Computed values

[PBEsol+DMFT] RuAgO4 (C2/c), Co substituting for Ru, 1 in 4: largest lasting moment of a d shell in the paramagnet = 0.171 μB, largest instantaneous moment of a d shell = 1.676 μB
[MS-PBEl] Ba₃Ga₄Si₂ (C2/m), (110) facet, 16.2 Å thick: work function = 2.92 eV